Simulation summary

At the PBEsol level, In2Al3AsBi4 (R3m) shows a volume per atom of 32.3 Å³ per atom.